Computed values

| formula | case | theory | remark | result |
|---|---|---|---|---|
| the reaction CH3NH* → CH2NH* + H* on Si-terminated C49-TiSi2(021) (axes a < c < b) | - | harmonic transition-state theory on r2SCAN+rVV10//rev-vdW-DF2 | the same calculation in rev-vdW-DF2 missed its lab check on barriers | log10 k_fwd (s⁻¹) at 200 °C -2.5; log10 k_fwd (s⁻¹) at 300 °C 0.1; log10 k_fwd (s⁻¹) at 400 °C 2.0 |
| H2S on the P-dimer-terminated InP(100)-(2×2) surface with one H on each dimer | molecular adsorption, coverage 0.72 nm⁻² | r2SCAN+rVV10 | - | deformation energy of the surface 0.01 eV; molecular deformation energy on adsorption 0.00 eV; interaction energy (E_int) of the distorted fragments, adsorbate and surface -0.39 eV; E_ads,nl (nonlocal dispersion part of the adsorption energy) -0.15 eV; zero-point energy change upon adsorption (ΔZPE) 0.03 eV; highest harmonic wavenumber of the adsorbate 2696 cm⁻¹ |
| interstitial oxygen in amorphous indium gallium oxide (In:Ga = 1:1) | site-averaged, EF at the CBM, relative to ½O2 | DD-PBE0 | a learned potential made the glass; not checked against measurements, and a related check on crystals missed | defect formation energy, q = 0 1.10 eV; defect formation energy, q = -2 -1.55 eV |
| bare TiN(100) vs. amorphous SiO2 (4.1 OH nm⁻²) | initial uptake of tricarbonyl(trimethylenemethane)ruthenium after the inhibitor thiophene (100 Pa; a layer with a one-molecule gap in each cell wherever it stays), P_prec = 10 Pa | transition-state theory on optB88-vdW//r2SCAN+rVV10 (no better than guessing on published processes) | r2SCAN+rVV10 missed its lab check on sticking probabilities; first steps on ideal surfaces, not a film's selectivity; one patch of a glass that a learned potential made; the limits are for a further step that takes 1 s or no time; the reference surface relaxed to a lower form; the slab has a lower form; this approach missed its lab check on selectivity | lower limit of the base-10 logarithm of the rate of uptake on TiN(100) relative to that on SiO2 at 150 °C 2.8; lower limit of the base-10 logarithm of the rate of uptake on TiN(100) relative to that on SiO2 at 250 °C -0.2; lower limit of the base-10 logarithm of the rate of uptake on TiN(100) relative to that on SiO2 at 350 °C -2.0; upper estimate of the log10 relative uptake rate, TiN (100) versus SiO2, at 150 °C 4.6; upper estimate of the log10 relative uptake rate, TiN (100) versus SiO2, at 250 °C 6.3; upper estimate of the log10 relative uptake rate, TiN (100) versus SiO2, at 350 °C 7.2 |
| the reaction Al(Cp)* → Al* + (Cp)* on Al-terminated θ-CuAl2(001) precovered with 10.9 Al per nm² | 1.46 nm² cell | rev-vdW-DF2 | this method missed its lab check on clean surfaces' barriers; an adsorbed state may be short-lived | reverse activation energy relative to the separately adsorbed products 0.72 eV |
| 2H-tungsten disulfide | point defect I_S | DD-RSH-CAM | this method missed its lab check | (+/0) charge transition level above the VBM 1.17 eV; (+/0) charge transition level below the CBM 0.45 eV |
| interstitial molecular N2 in amorphous In-Ga-Zn-O with In:Ga:Zn of 4:1:1 | adjacent to a void, where the charge 0 state is an N2 molecule with no metal bound to either N, Fermi energy at the conduction band edge, relative to gaseous N2 | HSE06 hybrid DFT | a learned potential made the glass; not checked against measurements; without dispersion; one site in one model | defect formation energy, q = 0 0.83 eV |
| gaseous MoCl(CO)⁻ | quintet, anion of: carbonylchloromolybdenum | ωB97X-D3(BJ) | - | Hirshfeld atomic charge of Mo 0.00 e; Hirshfeld atomic charge of Cl -0.49 e; q_Hirshfeld(CO) -0.51 e; spin population (Hirshfeld) of the molybdenum atom 3.82; spin population (Hirshfeld) of the chlorine atom 0.09; Hirshfeld spin population on the carbonyl ligand 0.09 |